CoSi₂, (111)-cut slab, about 9 Å thick, with Cu for the outermost Si | PBEsol | calculated band gap E_g 0.0 eV
GaAlP₂ (P3m1, trigonal), neutral phosphorus vacancy (site 6 of 6), 36-atom cell, from the pure elements | rSCAN (remark: doubtful: it includes the strain energy of another functional's geometry) | E_form 3.9 eV
Co₇AuIn₄ (P2/m, monoclinic), aluminum atom occupying an indium lattice site (next to 1 Au, 10 Co and 3 In), 1 in 8 | r²SCAN | length of lattice vector a 5.327 Å | cell parameter along the b axis 4.285 Å | lattice constant c 7.494 Å | ⟨d⟩ from the doped site to its 14 NNs 2.741 Å | volume change per atom -0.841 %
PdNiSi₂ (Pmn2₁, orthorhombic), zinc atom occupying a silicon lattice site (site 2 of 2), 1 in 16 | r²SCAN | density of states within about 0.4 eV of the Fermi energy 0.257 states/eV per atom
Zn, (101̄0)-cut slab, about 12 Å thick, with Ga for the outermost Zn | LDA | density of states within about 0.2 eV of the Fermi energy 0.283 states/eV per atom
NbSnS₄ (C2/m, monoclinic), atomically thin sheet, 2 layers | PBE+D3(BJ) | average distance from each atom to its closest neighbor 2.475 Å | thickness d from the bottommost to the topmost atom 8.595 Å | mean interlayer distance 5.637 Å
Sr₂NbTiO₆ (P4/mmm, tetragonal) | LAK | density of states within about 0.4 eV of the Fermi energy 0.219 states/eV per atom
alpha-Si3N4 (P31c), C substituting for N (site 4 of 4), 1 in 16 | PBEsol | total magnetization of the cell 1 μB | largest atomic spin magnetic moment 0.382 μB
MgBi₂O₆ (100) surface (P4₂/mnm, tetragonal), 7.3 Å film | PBEsol | IP 7.8 eV
Cd₂SeTe (112̄0) surface (P3m1, trigonal), 4.4 Å film | SCAN (remark: doubtful: it includes the strain energy of another functional's geometry) | γ_surf 0.2 J/m2
In₂BAs₃ (P3m1, trigonal), under +3% of biaxial strain in the (0001) plane (on the ordered crystal's own axes) | PBE+D3(BJ) | density of states within about 0.4 eV of the Fermi energy 0.087 states/eV per atom
Sn₂GeSi₅ (Cm, monoclinic), neutral tin vacancy (next to 1 Ge, 2 Si and 1 Sn), 32-atom cell, from the pure elements | AM05 (remark: doubtful: it includes the strain energy of another functional's geometry) | E_form 2.3 eV
TaNbC (P3m1, trigonal) | PBEsol | length of lattice vector a 3.103 Å | lattice constant c 4.937 Å | ρ 11.54 g/cm^3 | average distance from each atom to its closest neighbor 2.178 Å | closest atom–atom distance 2.174 Å
WMoS2Se2 (Pm), sheet, 2 layers | PBE+rVV10L | electron affinity (EA) 3.9 eV
Ti, (0001) film, about 9 Å thick, with Ag for the outermost Ti | WC | work function 3.9 eV
ZrSn3O8 (Immm), neutral O vacancy (site 1 of 3), 24-atom cell, from the pure elements | LDA | E_form 4.8 eV